InV2O6 in C2/m by r2SCAN+rVV10 => formation energy -2.41 eV/atom